Q: What does DFT-r2SCAN give for BiGaO2S (space group P4mm) (remark: signs depend on the cell's orientation)?
A: The electronic contribution to the electro-optic coefficient r51 is 1.66 pm/V, the electronic contribution to the electro-optic coefficient r13 is 1.35 pm/V and the electronic contribution to the electro-optic coefficient r33 is -0.65 pm/V.

Q: What does r2SCAN and r2SCAN+rVV10 give for Mg3CdTe4 (space group P-43m) (remark: signs depend on the cell's orientation)?
A: The electronic contribution to the electro-optic coefficient r41 is -2.40 pm/V.

Task: estimate the DFT-r2SCAN result for ClLi (space group P6_3mc) (remark: signs depend on the cell's orientation).
Answer: electronic contribution to the electro-optic coefficient r33 0.36 pm/V, electronic contribution to the electro-optic coefficient r13 -0.08 pm/V and electronic contribution to the electro-optic coefficient r51 -0.08 pm/V

Task: estimate the r2SCAN and r2SCAN+rVV10 result for Ba4GeS8Si (space group Pmc2_1) (remark: signs depend on the cell's orientation).
Answer: electronic contribution to the electro-optic coefficient r42 -0.13 pm/V, electronic contribution to the electro-optic coefficient r51 0.12 pm/V, electronic contribution to the electro-optic coefficient r23 -0.14 pm/V, electronic contribution to the electro-optic coefficient r13 0.11 pm/V and electronic contribution to the electro-optic coefficient r33 0.14 pm/V